Computed values

Q: What does DFT (r2SCAN) give for Ra₂ZnReO₆ in Fm-3m, cubic?
A: The shortest Re–O bond length is 1.94 Å, the shortest Zn–O bond length is 2.17 Å and the shortest Ra–O bond length is 2.91 Å.

Task: estimate the DFT (r2SCAN) result for Sc4NiCu2Ga in R-3m.
Answer: E_f -0.43 eV per atom

Task: estimate the DFT (r2SCAN) result for Pd₈Ge₂P in C2/m, monoclinic.
Answer: calculated band gap Eg 0.00 eV

Task: estimate the r²SCAN+U+rVV10 result for CoSbO₂Br in P2₁/m, monoclinic.
Answer: shortest Sb–O bond length 2.02 Å, shortest Co–O bond length 2.09 Å and shortest Co–Br bond length 2.55 Å

Q: What does DFT (r2SCAN) give for YAg₆Zn₆ in Immm, orthorhombic?
A: The ε″ (interband, 0.5 eV) is 134, the ε″ (interband, 0.75 eV) is 79, the ε″ (interband, 1 eV) is 60, the ε″ (interband, 1.25 eV) is 33, the ε″ (interband, 1.5 eV) is 20 and the ε″ (interband, 2 eV) is 13.

Task: estimate the DFT (r2SCAN) result for AgZnGa₂ in C2/c, monoclinic.
Answer: volume 16.9 Å3/atom

Q: What does r²SCAN+rVV10 give for CdOH in C2/m, monoclinic?
A: The Bader partial charge averaged over Cd sites is 0.68 e, the Bader partial charge averaged over O sites is -1.24 e and the Bader partial charge averaged over H sites is 0.55 e.

Q: What does r²SCAN+rVV10 give for C₃H₃Br₂Cu₂N₃ in P6₃mc, hexagonal?
A: The energy separation ΔE to the next valence band is 0.00 eV.